DFT results

Tl4SiGeS10 (space group #1) by PET-OMat-S (machine-learned potential) => bulk modulus 16 GPa
AlFe6Ge (space group #187), no spin by HSE06 => theoretical band gap 0.0 eV
ZrCuF6 (space group #163) by PBEsol => formation energy -2.9 eV per atom
Mg2Pt2ZnIn (space group P-4m2), at 4 GPa by LDA => density of states within about 0.2 eV of the Fermi level 0.400 states/eV per atom
AlCuAgNi (space group #47), +3% biaxial strain in the (001) plane by r²SCAN => density of states within about 0.2 eV of the Fermi level 0.413 states/eV per atom, mean Fermi velocity 6.053 10⁵ m/s, mean in-plane stress, positive in tension 4.942 GPa
SbGaO2Se (space group #99), -1.5% biaxial strain in the (001) plane by MS2 => energy relative to the unstrained cell 5.579 meV/atom, mean in-plane stress, positive in tension -3.500 GPa
Ga2V6C (space group #123) by AM05 => density of states within about 0.2 eV of the Fermi level 0.729 states/eV per atom
CaZnC2O6 (space group R-3) by r²SCAN => static dielectric constant 9
Pd2Mg2TeSeO12 (space group #5) by LDA => hole mass (harmonic mean over directions) 2.534 m_e
AuCoCl3 (space group Cmc21) by HSE06+D3(BJ) => net magnetic moment 0.6 μB per atom
In3Y6O2 (space group #139), +2.4% biaxial strain in the (001) plane by HISS => volume 25 Å³ per atom
InZn2FeN (space group #123) by HSE06 (remark: not the ground state; doubtful) => formation energy 0.3 eV per atom
HfBa2S4 (space group #55) by PBEsol => hole mass (harmonic mean over directions) 0.564 m_e, shear modulus (Hill average) 27.04 GPa, Young's modulus (Hill average) 69.02 GPa, Poisson's ratio (Hill average) 0.276, longitudinal speed of sound in a polycrystal 4.097 km/s
CrNb2B6 (space group #191), on the lattice of V2CrB6 by MS-PBEl => density of states within about 0.2 eV of the Fermi level 0.259 states/eV per atom, spin polarisation near the Fermi level -5.27 %, largest spin moment on one atom 1.457 μB
CoPt3 (space group Cmmm) by r²SCAN (remark: without LO-TO splitting) => highest zone-center phonon frequency 213 cm⁻¹
ZnAuRhV (space group #119), on the lattice of TaRhAuZn by BEEF-vdW => net magnetic moment 0.4 μB per atom
Pb3Si3N8 (space group #174), -1.6% biaxial strain in the (0001) plane by MS1 => volume 14 Å³ per atom
Zn2SnPbTe4 (space group #156) by HSE06 => density 5.512 g/cm³, mean distance to the nearest neighbour 2.803 Å, lattice constant a 4.375 Å, lattice constant c 17.58 Å, mean distance from the Sn site to its 4 nearest neighbours 3.123 Å
IrYGe2 (space group #63) by MACE-MPA-0 (machine-learned potential) => lowest optical phonon at the zone centre (negative if imaginary) -40.46 cm⁻¹
Sn3Pd4La2Si (space group #115) by HISS => volume 21 Å³ per atom
FeMoTi6 (space group #139) by LDA (remark: doubtful: it includes the strain energy of another functional's geometry) => formation energy -0.1 eV per atom
SrPt4O8 (space group R-3m) by r²SCAN => density 8.145 g/cm³, mean distance to the nearest neighbour 2.105 Å, lattice constant a 6.400 Å, lattice constant c 17.17 Å, mean distance from the Pt site to its 6 nearest neighbours 2.086 Å
HgInPd10Se2 (space group #139), -2% biaxial strain in the (001) plane by OFR2 => density of states within about 0.4 eV of the Fermi level 0.365 states/eV per atom
NiPt2Fe4Mn (space group #6) by r²SCAN => formation energy -0.2 eV per atom